DFT results

C2 Ga1 Mo1 Sc2 (No. 194) by DFT (r2SCAN) -> magnetization M 0.00 μ_B/atom
CsCuZrSe3 (Cmcm) by DFT (r2SCAN) -> magnetization M 0.00 μ_B/atom